Q: What does SCC-DFTB (tight binding) give for hexagonal diamond Si (P63/mmc) (+3.6% biaxial strain in the (0001) plane, other dimensions held)?
A: The E<sub>strained</sub> − E<sub>unstrained</sub> is 37.78 meV/atom and the direction-averaged in-plane stress σ<sub>ip</sub> (positive for tension) is 7.693 GPa.